First-principles data

At the DFT (r2SCAN) level, a near-interface Al-O bond (regular, non-defective) in the Al2O3/Ge(001) stack (0.9 Å into the amorphous Al2O3 from interface 1, the upper (001) face of Ge against Al2O3, total charge 0, reaction: Al-O + HF → Al-F + H-O) (remark: one path at one site in one model; the end is hardly a minimum; not checked against measurements) shows an EFS relative to neutral site + HF(g) of 0.52 eV. According to RPBE, O-vacancy defect near the interface between Si4O5N2 and Si(001) (0.8 Å into the amorphous Si4O5N2 from interface 1, total charge 0, reaction: among the atoms of Si-Si + HF, a step that breaks F-H and forms Si-F and Si-H) (remark: one path at one site in one model; an end point may not be fully relaxed; may include a change elsewhere in the stack; the path dips below its end; the products have a lower arrangement; not checked against measurements) has an EFS relative to neutral site + HF(g) of -1.83 eV.